* NiSiSr (space group No. 129): MACE-MPA-0 (machine-learned potential) C44 23.41 GPa, Voigt-Reuss-Hill Poisson ratio ν_VRH 0.244, longitudinal wave speed cL in a polycrystal 4.181 km/s, polycrystalline shear wave velocity 2.434 km/s, Debye temperature ΘD from the average sound velocity 283.4 K
* TaCoGe (space group P4/nmm), +1.5% uniaxial strain along [001], other dimensions held: r²SCAN (remark: without LO-TO splitting) maximum zone-center phonon frequency (no LO-TO splitting) 318 cm^-1
* wurtzite MgSe (space group No. 186): PET-OMat-S (machine-learned potential) mean phonon thermal conductivity κph at a temperature of 300 K 19.05 W m⁻¹ K⁻¹, basal-plane (⊥ c) lattice thermal conductivity at T = 300 K 17.99 W m⁻¹ K⁻¹, lattice contribution to the c-axis thermal conductivity at 300 K 21.16 W m⁻¹ K⁻¹, average lattice thermal conductivity of the isotopically pure crystal at 300 K 20.49 W m⁻¹ K⁻¹
* HgSeTe3Zn3 (space group No. 156): Stillinger-Weber (force field) (remark: without LO-TO splitting) maximum zone-center phonon frequency (no LO-TO splitting) 302 cm^-1
* Au2In (space group No. 140): PBEsol bulk resistivity at room temperature 11.0 μΩ cm
* tetragonal Pt2Si, +3.6% shear strain between [110] and [001]: MACE-MPA-0 (machine-learned potential) (remark: doubtful) strain-induced change in total energy 3.270 meV/atom, shear stress 1.857 GPa
* TeZr (space group No. 62), on the lattice of TiTe: r²SCAN calculated band gap 0.00 eV
* BiNbO4 (space group C2/c), -2% biaxial strain in the (001) plane: HSE06+BSE index of refraction n at a wavelength of 589 nm accounting for electron-hole attraction 2.658